{"formula": "Ta16SnNi7O48", "sg": "C2/m, No. 12", "xc": "r²SCAN+U", "formation energy [eV/atom]": -2.77}
{"formula": "ZnCoHf", "sg": "Imma, No. 74", "xc": "DFT-r2SCAN", "formation energy [eV/atom]": -0.23}
{"formula": "Cu2InBSe4", "sg": "I-4", "xc": "HSE06+D3", "formation energy [eV/atom]": -0.36}
{"formula": "YbTh31", "sg": "Pm-3m", "xc": "DFT-PBEsol", "formation energy [eV/atom]": 0.01}
{"formula": "Ti5ScN4", "sg": "C2/m, No. 12", "xc": "DFT-r2SCAN", "formation energy [eV/atom]": -1.64}
{"formula": "Nb2TaTe6", "sg": "C2/m, No. 12", "xc": "optB86b-vdW", "formation energy [eV/atom]": -0.42}
{"formula": "Ba2V2O7", "sg": "P-1", "xc": "DFT-r2SCAN", "formation energy [eV/atom]": -3.05}
{"formula": "Cu2Li5Si2", "sg": "P-3m1, No. 164", "xc": "DFT-r2SCAN", "formation energy [eV/atom]": -0.28}
{"formula": "Bi2SrK", "sg": "P4/mmm, No. 123", "xc": "DFT-r2SCAN", "formation energy [eV/atom]": -0.72}
{"formula": "RuBe2Zn", "sg": "P4/mmm", "xc": "DFT-r2SCAN", "formation energy [eV/atom]": -0.26}
{"formula": "V5O12", "sg": "P21/c, No. 14", "xc": "r²SCAN+U", "formation energy [eV/atom]": -2.30}
{"formula": "GaHg2CuSe4", "sg": "I-42m, No. 121", "xc": "DFT-HSE06", "formation energy [eV/atom]": -0.46}